We ran optB86b-vdW on Pb₆S₅ in #12 and found that its magnetic moment is 0.00 μB/atom.
We ran r²SCAN on LaTcN3 in C2/c and found that its magnetic moment is 0.00 μB/atom.
When SrMn5Br12 in C2/m is calculated with r²SCAN+U+rVV10 (remark: the magnetic order is undecided), the magnetic moment is 0.28 μB/atom.
We ran r²SCAN on Th₂N₂Te in #139 and found that its magnetic moment is 0.00 μB/atom.
We ran r²SCAN on Zr₂B in #63 and found that its magnetic moment is 0.00 μB/atom.
We ran r²SCAN on Ru2Ge in Pnma and found that its magnetic moment is 0.00 μB/atom.
When AlSbCl₈ in #63 is calculated with r²SCAN+rVV10, the magnetic moment is 0.00 μB/atom.
We ran r²SCAN+rVV10 on GaInMgS₄ in #82 and found that its magnetic moment is 0.00 μB/atom.
We ran r²SCAN+rVV10 on Be₂CaN₂ in #140 and found that its magnetic moment is 0.00 μB/atom.
We ran r²SCAN+U on Ba2CoO4 in P21/c and found that its magnetic moment is 0.00 μB/atom.
We ran r²SCAN on Y₂Ge in #63 and found that its magnetic moment is 0.00 μB/atom.
When LaBi2O4Cl in P4/mmm is calculated with r²SCAN+rVV10, the magnetic moment is 0.00 μB/atom.
We ran LDA on SiTe₂ in #164 and found that its magnetic moment is 0.00 μB/atom.
We ran r²SCAN+rVV10 on Cd3TeS2 in Fdd2 and found that its magnetic moment is 0.00 μB/atom.
When Zr₅Se₈ in #8 is calculated with r²SCAN+rVV10, the magnetic moment is 0.00 μB/atom.
We ran vdW-DF-cx on RuCuO₄ in #30 and found that its magnetic moment is 0.00 μB/atom.
When SnNi₂Mg₂ in #71 is calculated with r²SCAN, the magnetic moment is 0.00 μB/atom.
We ran r²SCAN on Tl₂Pd₃S₂ in #166 and found that its magnetic moment is 0.00 μB/atom.
When podlesnoite (BaCa₂C₂O₆F₂) is calculated with HSE, the magnetic moment is 0.00 μB/atom.
When ordered Mg₁.₅Zn₀.₅Au in #164 is calculated with r²SCAN, the magnetic moment is 0.00 μB/atom.
When KIrSi in P4/nmm is calculated with optB86b-vdW, the magnetic moment is 0.00 μB/atom.
We ran r²SCAN on Sc6CN2 in C2/m and found that its magnetic moment is 0.00 μB/atom.
We ran r²SCAN+rVV10 on Pt₄PdSb₂ in #123 and found that its magnetic moment is 0.00 μB/atom.
When Ir₂LaO₆ in #162 is calculated with r²SCAN, the magnetic moment is 0.00 μB/atom.
We ran r²SCAN on MnBiS₂Cl in #62 and found that its magnetic moment is 0.00 μB/atom.
We ran r²SCAN+rVV10 on GaAg₂Te₃ in #9 and found that its magnetic moment is 0.00 μB/atom.
We ran r²SCAN on H-type La2Si2O7 in P-1 and found that its magnetic moment is 0.00 μB/atom.
When Y₆Se₂S₃ in #12 is calculated with r²SCAN+rVV10, the magnetic moment is 0.00 μB/atom.
We ran r²SCAN on Ge3Se4 in C2/m and found that its magnetic moment is 0.00 μB/atom.
We ran r²SCANh on CsSrSiO₄H in #4 and found that its magnetic moment is 0.00 μB/atom.
We ran GGA-PBEsol on Ni₁₃Ti₃ in #123 (remark: the magnetic order is undecided) and found that its magnetic moment is 0.12 μB/atom.
We ran r²SCAN+rVV10 on Sn₂Rb₂S₃ in #14 and found that its magnetic moment is 0.00 μB/atom.